Simulation summary

When gaseous AlMeEt (name: ethyl(methyl)aluminium) is calculated with ωB97M-V//ωB97X-D3(BJ), the root-mean-square radius of the orbital emptied by vertical ionization is 1.9 Å.

We ran ωB97M-V//ωB97X-D3(BJ) on gaseous PtCl(CO)2 (name: dicarbonylchloroplatinum) and found that its root-mean-square radius of the orbital emptied by vertical ionization is 1.8 Å.

We ran ωB97M-V//ωB97X-D3(BJ) on gaseous SiH(CF3) (name: hydrido(trifluoromethyl)silicon) and found that its root-mean-square radius of the orbital emptied by vertical ionization is 1.7 Å.

We ran ωB97M-V//ωB97X-D3(BJ) on gaseous Si(NMe2)(OMe)2 (name: (dimethylamido)dimethoxosilicon) and found that its root-mean-square radius of the orbital emptied by vertical ionization is 1.8 Å.

When gaseous Hf(CF3)(OMe)3 (name: trimethoxo(trifluoromethyl)hafnium) is calculated with ωB97M-V//ωB97X-D3(BJ), the root-mean-square radius of the orbital emptied by vertical ionization is 1.7 Å.

We ran ωB97M-V//ωB97X-D3(BJ) on gaseous Al(SiMe3)Cl (name: chloro(trimethylsilyl)aluminium) and found that its root-mean-square radius of the orbital emptied by vertical ionization is 2.1 Å.

When gaseous SnCl(OEt) (name: chloro(ethoxo)tin) is calculated with ωB97M-V//ωB97X-D3(BJ), the root-mean-square radius of the orbital emptied by vertical ionization is 2.1 Å.

We ran ωB97M-V//ωB97X-D3(BJ) on gaseous GaMe(vinyl) (name: methyl(vinyl)gallium) and found that its root-mean-square radius of the orbital emptied by vertical ionization is 1.9 Å.

We ran ωB97M-V//ωB97X-D3(BJ) on gaseous Zr(SiCl3)Cl3 (name: trichloro(trichlorosilyl)zirconium) and found that its root-mean-square radius of the orbital emptied by vertical ionization is 2.1 Å.

When gaseous SnMe(SiH3) (name: methyl(silyl)tin) is calculated with ωB97M-V//ωB97X-D3(BJ), the root-mean-square radius of the orbital emptied by vertical ionization is 2.1 Å.

We ran ωB97M-V//ωB97X-D3(BJ) on gaseous GeF(dmamp) (name: (1-dimethylamino-2-methyl-2-propoxo)fluorogermanium) and found that its root-mean-square radius of the orbital emptied by vertical ionization is 1.9 Å.

When gaseous Si(SiMe3)F3 (name: trifluoro(trimethylsilyl)silane) is calculated with ωB97M-V//ωB97X-D3(BJ), the root-mean-square radius of the orbital emptied by vertical ionization is 2.0 Å.